DFT results

PBEsol run on Nb₃WO₈ (space group C2/m), -0.75% biaxial strain in the (001) plane finished: volume = 11.4 A^3/atom
GFN1-xTB (tight binding) run on Al5P4As (space group Cm) finished: volume = 21.5 A^3/atom